First-principles data

Q: What does B2GP-PLYP-D3(BJ)//ωB97X-D3(BJ) give for gaseous Ta(OEt)4 (name: tetraethoxotantalum) (remark: not checked against measurements)?
A: The vertical IP is 5.98 eV, the adiabatic ionisation energy is 4.10 eV, the vertical electron affinity (VEA) is 0.18 eV, the adiabatic electron affinity EA_ad is 0.71 eV and the anion vertical electron detachment energy (VEDE) is 1.10 eV.

Task: estimate the ωB97M-V//ωB97X-D3(BJ) result for gaseous POCl2 (name: dichlorooxophosphorus) (remark: not checked against measurements).
Answer: vertical IP 10.04 eV, adiabatic ionisation energy 8.83 eV, vertical electron affinity (VEA) 2.67 eV, adiabatic electron affinity EA_ad 3.72 eV and anion vertical electron detachment energy (VEDE) 4.38 eV

Task: estimate the PBE0-D3(BJ)//ωB97X-D3(BJ) result for gaseous In(PH3) (name: (phosphine)indium) (remark: not checked against measurements).
Answer: vertical IP 5.33 eV, adiabatic ionisation energy 5.23 eV, vertical electron affinity (VEA) 0.33 eV, adiabatic electron affinity EA_ad 0.42 eV and anion vertical electron detachment energy (VEDE) 0.42 eV

Q: What does r²SCAN-D4//ωB97X-D3(BJ) give for gaseous ZrCl2 (name: zirconium dichloride) (remark: not a one-electron transition, so may not be a spectrum's first strong band)?
A: The vertical IP is 7.58 eV.

Task: estimate the CCSD(T)//ωB97X-D3(BJ) result for gaseous SO2F (name: fluorodioxosulfur) (remark: not checked against measurements).
Answer: vertical IP 11.72 eV, adiabatic ionisation energy 10.56 eV, vertical electron affinity (VEA) 3.04 eV and anion vertical electron detachment energy (VEDE) 4.47 eV

Q: What does B2GP-PLYP-D3(BJ)//ωB97X-D3(BJ) give for gaseous WOS2 (name: oxodisulfidotungsten) (remark: not checked against measurements; spin-contaminated)?
A: The vertical IP is 9.50 eV and the ionization energy (adiabatic, cation rearranged) is 9.51 eV.

Task: estimate the PBE0-D3(BJ)//ωB97X-D3(BJ) result for gaseous Fe(C4H6)(CO) (name: (butadiene)(carbonyl)iron) (remark: not checked against measurements).
Answer: vertical IP 7.09 eV, adiabatic ionisation energy 6.56 eV, vertical electron affinity (VEA) 0.45 eV and anion vertical electron detachment energy (VEDE) 1.63 eV

Task: estimate the ωB97M-V//ωB97X-D3(BJ) result for gaseous IrMeF (name: fluoro(methyl)iridium) (remark: not checked against measurements; a ground state's spin is unsure).
Answer: vertical IP 9.09 eV, ionization energy (adiabatic, cation rearranged) 8.71 eV, vertical electron affinity (VEA) 1.52 eV and vertical detachment energy of the rearranged anion 2.38 eV